At the DFT-PBEsol level, gamma′-Ni4N shows a V/N of 9.9 A^3/atom.
According to HSE06 under pressure (with r²SCAN+rVV10's cells and pressures), CsRbKTe3 in Amm2 has a HSE06 bandgap deformation potential dE_g/dlnV of 1.96 eV and a volume deformation potential aV of the smallest direct HSE06 gap of 0.61 eV.
At the DFT (r2SCAN) level, Y3Ni4Si4 in Immm shows a compression modulus of 128 GPa.
At the DFT (r2SCAN) level, TiP2Se3S3 in R3, #146 shows a formation energy from the elements of -0.60 eV/atom.
At the PBEsol+U+V (U and V by linear response) level, MoBr3 in P63/mcm, #193 (element: Mo) shows a highest PBEsol+U+V on-site magnetic moment of 2.22 μ_B.
At the DFT-PBEsol level, Ga2NiCo4Fe3 in R-3m, #166 shows a V/N of 11.2 A^3/atom.
At the DFT-PBE level, MoVHf in Imma, #74 shows a V/N of 17.2 A^3/atom.
According to PBEsol+DMFT at 600 K with a fixed double counting, YCrFeSi2 in I-4m2 (double counting: fixed, kelvin: 600) has a percentage of magnetic-ion-derived states at the poorer edge of the DMFT gap Eg, reported as 0 if Eg is zero or set by a wide band of 0.0 %.
At the DFT (r2SCAN) level, MnLu6Sb2 in P-62m, #189 shows a V/N of 25.6 A^3/atom.
At the hybrid DFT (HSE06) level, Pd2SeSCl2 in Cm shows a calculated bandgap energy of 1.76 eV.
At the DFT (r2SCAN) level, RuMnY in Imma, #74 shows a calculated bandgap energy of 0.00 eV.
At the DFT (r2SCAN) level, CrFeO3 in R3c, #161 shows a total magnetic moment per atom of 0.00 μ_B/atom.
At the DFT-PBE level, beta-BaZn2As2 in I4/mmm shows a calculated density of 5.92 g cm⁻³, a decomposition energy (negative if stable) of 30 meV per atom, a cohesive energy of 2.67 eV/atom and a DOS at EF of 0.04 per eV per atom.
At the r²SCAN+U level, VCuF6 in P-1, #2 shows a V/N of 12.1 A^3/atom.
According to PBEsol+U+V (U and V by linear response), Ag2Mn3O8 in C2 (element: Mn) has a PBEsol+U+V band gap of 0.49 eV.
At the r²SCAN+rVV10 level, BaIn2Te4 in I422 shows a total magnetic moment per atom of 0.00 μ_B/atom.